First-principles data

surface Co(CO)4 splitting into Co(CO)3 and CO, all adsorbed, on Co/Si-terminated CoSi(100) precovered with 12.8 H per nm² (cell cross-section 1.17 nm^2) was studied in rev-vdW-DF2 (remark: this method missed its lab check on clean surfaces' barriers; further bonds break past the saddle), where its transition-state energy relative to the gas-phase reactant equals -1.13 eV.

Within RPBE//rev-vdW-DF2, the surface reaction Ir(hfac)(CO)2* -> Ir(CF3C(O)CC(CF3)O)(CO)2* + H* over the (211) facet of Ir precovered with 7.7 NH per nm² (1.82 nm² cell, hfac: hexafluoroacetylacetonate) (remark: the barrier may be far too high, as the path may not begin at the reactant's lowest pose) is found to have a transition-state energy relative to the gas-phase reactant of 3.17 eV.